DFT results

When ilmenite-type CaSnO3 (uniaxially strained by -3% along [11-20]) is calculated with CAM-B3LYP (remark: without LO-TO splitting), the maximum zone-center phonon frequency (no LO-TO splitting) is 653 1/cm.

When S5 Ta2 Te1 W1 in P3m1 is calculated with r²SCAN+D3(BJ) (remark: without LO-TO splitting), the maximum zone-center phonon frequency (no LO-TO splitting) is 419 1/cm.

We ran PBEsol on Ge1 Pd1 Ru1 in P6_3/mmc (remark: without LO-TO splitting) and found that its maximum zone-center phonon frequency (no LO-TO splitting) is 250 1/cm.

When SrSnTeO6 in P312 is calculated with PBEsol (remark: without LO-TO splitting), the maximum zone-center phonon frequency (no LO-TO splitting) is 660 1/cm.

When Co1 Pd3 in P4/mmm (under biaxial strain of +1% in the (001) plane) is calculated with r2SCAN (remark: without LO-TO splitting), the maximum zone-center phonon frequency (no LO-TO splitting) is 237 1/cm.

When Co2 Ga1 Hf1 in P4/mmm (+3% equibiaxial strain in (001), other strain components zero) is calculated with r2SCAN (remark: without LO-TO splitting), the maximum zone-center phonon frequency (no LO-TO splitting) is 206 1/cm.

We ran GFN1-xTB (tight binding) on Pb1 Te2 in I4/mcm (remark: without LO-TO splitting) and found that its maximum zone-center phonon frequency (no LO-TO splitting) is 223 1/cm.

We ran r2SCAN on Ag3 K1 Se4 Zr1 in P-43m (+1.6% [110] uniaxial strain, lateral dimensions fixed) (remark: without LO-TO splitting) and found that its maximum zone-center phonon frequency (no LO-TO splitting) is 280 1/cm.